DFT results

Fr4HgAs2 (R-3m) was studied in r2SCAN+rVV10, where its E above hull equals 0.0 meV atom⁻¹, its calculated density equals 6.11 g/cm^3 and its energy of formation including the spin-orbit interaction equals -0.537 eV/atom.
Within r²SCAN, AlZr3N2 (P63/mmc, hexagonal) is found to have a density of states at the Fermi level of 0.39 per eV per atom.
Within r2SCAN+U, NaPuVBr6 (P-31c) is found to have an average atomic basin volume of sodium from Bader analysis of 10.3 Å³, an average atomic basin volume of plutonium from Bader analysis of 21.5 Å³, an average atomic basin volume of vanadium from Bader analysis of 12.5 Å³ and an average atomic basin volume of bromine from Bader analysis of 39.3 Å³.
Ba2Sr2Zn3 (R-3m, rhombohedral) was studied in r²SCAN, where its magnetic moment per atom equals 0.0 μ_B/atom.
Y4Se3S (Cmmm, orthorhombic) was studied in r²SCAN, where its computed bandgap energy equals 0.0 eV.
BaRh2(SeO3)4 (P2/c) was studied in r²SCAN, where its effective mass of holes in the b direction equals 4.1 m_0, its hole effective mass at 5 degrees from the crystallographic a direction equals 4.2 m_0 and its hole effective mass at 5° from the c* axis equals 19 m_0.
Cd2ScSbO6 (R3, rhombohedral) was studied in r²SCAN, where its Pugh's ratio B/G equals 2.10, its longitudinal speed of sound equals 6.44 km s⁻¹, its vt equals 3.47 km s⁻¹, its mean acoustic wave velocity equals 3.88 km s⁻¹, its θ_Debye equals 501 K and its amorphous limit of the lattice thermal conductivity equals 1.4 W/mK.
TlSe-type TlInS2 (I4/mcm, tetragonal) was studied in r2SCAN+rVV10, where its principal component of the electric field gradient at the sulfur site equals -7.92 ×10²¹ V/m², its S quadrupolar asymmetry parameter ηQ equals 0.65, its S quadrupolar coupling constant CQ (absolute value) equals 13.3 MHz and its highest nuclear quadrupole resonance frequency of sulfur equals 7.10 MHz.
Within r²SCAN, Mg3Cu2 (R-3) is found to have an average Mg Bader charge of 1.44 e and an average Cu Bader charge of -2.16 e.
ThNiAl4Si2 (P4/mmm, tetragonal) was studied in r²SCAN, where its minimum nickel–aluminum bond distance d_min equals 2.42 Å, its first-neighbor distance r(Si–Si) equals 2.49 Å and its minimum thorium–silicon bond distance d_min equals 3.12 Å.
Within r²SCAN, Sr3Ir2Ge2 (Pbcm, orthorhombic) is found to have an average atomic basin volume of strontium from Bader analysis of 19.7 Å³, an average atomic basin volume of iridium from Bader analysis of 28.8 Å³ and an average atomic basin volume of germanium from Bader analysis of 26.2 Å³.
La2Pd2Al (Immm, orthorhombic) was studied in r²SCAN, where its interband ε2 at 3 eV equals 8.5 and its interband ε2 at 5 eV equals 8.3.
Within r²SCAN, Sc4Ru7Si6 (Im-3m, cubic) is found to have a minimum ruthenium–silicon bond distance d_min of 2.49 Å and a minimum scandium–ruthenium bond distance d_min of 2.82 Å.
LiSrTa2O6(OH) (Ama2, orthorhombic) was studied in GW (G₀W₀@r2SCAN), where its computed direct gap Eg^dir equals 4.49 eV, its QP weight at the VBM equals 0.76, its CBM quasiparticle weight Z equals 0.82, its computed band gap with SOC equals 4.45 eV and its computed direct gap Eg,dir with spin-orbit coupling included equals 4.47 eV.
InHf4N2S (P-6m2) was studied in r²SCAN, where its orbital-resolved DOS at EF for In 5s (eV⁻¹ per In atom) equals 0.018, its orbital-resolved DOS at EF for In 5p (eV⁻¹ per In atom) equals 0.16, its orbital-resolved DOS at EF for Hf 5d (eV⁻¹ per Hf atom) equals 0.48, its orbital-resolved DOS at EF for N 2p (eV⁻¹ per N atom) equals 0.068 and its orbital-resolved DOS at EF for S 3p (eV⁻¹ per S atom) equals 0.042.
Within r2SCAN+rVV10, C12H6N18ORb2 (C2/c, monoclinic) is found to have a compression modulus of 20 GPa.
NaNi(CO3)(SO4) (P21, monoclinic) was studied in r2SCAN+U shifted to the HSE06 gap, where its n (E ∥ b, λ = 589 nm) equals 1.57, its RI at 589 nm (vibration direction 9° from a) equals 1.86 and its refractive index at 589 nm approximately along c* equals 2.50.
LaP2 (P21/c) was studied in r²SCAN, where its computed bandgap energy equals 0.1 eV.
RbYZnCl6 (P-31c) was studied in HSE, where its computed direct gap Eg^dir equals 5.94 eV and its computed band gap with SOC equals 5.92 eV.
Within r²SCAN, KCrTeO6 (P312, trigonal) is found to have a largest local spin moment inside an integration sphere of 0.94 μB.
La6Co13Tl (I4/mcm, tetragonal) was studied in r²SCAN, where its Tl 6s electron count per atom (filled states) equals 1.3, its occupied Tl 6s band center relative to the Fermi level equals -6.57 eV, its Tl 6p electron count per atom (filled states) equals 2.3 and its occupied Tl 6p band center relative to the Fermi level equals -1.02 eV.
Y2SbTe (R-3m, rhombohedral) was studied in r2SCAN+rVV10, where its computed band gap with SOC equals 0.00 eV.
Na2CdSnSe4 (I-4, tetragonal) was studied in r2SCAN+rVV10, where its formation energy from the elements equals -0.9 eV/atom.
Within r2SCAN shifted to the HSE06 gap, Cu2ZnSiSe2S2 (C2, monoclinic) is found to have a refractive index at 589 nm at 23° to the c axis of 2.82, a n (E ∥ b, λ = 589 nm) of 2.84 and a RI at 589 nm (vibration direction 49° from a) of 2.91.